Formula; Space group; Method; Result
GeSc₂Te₄; Cccm; PET-OMat-S (machine-learned potential); bulk modulus B 46 GPa
AsIn₆P₅; P4̄m2; HSE06@PBE; computed lowest direct bandgap 1.137 eV
Cu₄Ga₂O₇; P6₃/mmc; PBE+D4+U; computed energy gap 0.00 eV
Ta3Ni3B; Fd-3m; GGA-PBE; maximum local spin moment 0.000 μ_B